First-principles data

compound & case & theory & remark & result \\
\hline
Sb impurity at the Mo(110)/bcc-Ta(110) coincidence-site-lattice interface & 1 solute per 0.63 nm², 9:8 surface unit cell match, twist angle 19.5°, Ta strain 1.1% and 1.1% & r²SCAN & not checked against measurements; an idealized interface, with no sites tried inside the Ta; an atom of the conductor has entered the other material & free-surface segregation energy from a substitutional site in bulk Mo (negative if bound) (solute on the Mo fracture surface) -3.82 eV \\
La at the bcc Mo Σ5 (210)[001] symmetric tilt GB & one solute per 0.89 nm² of boundary area & r²SCAN & not checked against measurements & free-surface segregation energy from a substitutional site in bulk Mo (negative if bound) (solute at its most stable site on either fracture surface) -5.51 eV \\
Ga at the coincidence interface of Mo(110) with N-terminated TiN(111) & one solute atom per 0.98 nm², matched at 14:13 surface cells, rotated by 0.8°, TiN strained by 0.2% and -2.7% & r²SCAN & not checked against measurements; an idealized interface, with no sites tried inside the TiN; the fracture surfaces are metastable & free-surface segregation energy from a substitutional site in bulk Mo (negative if bound) (solute on the Mo fracture surface) -1.57 eV \\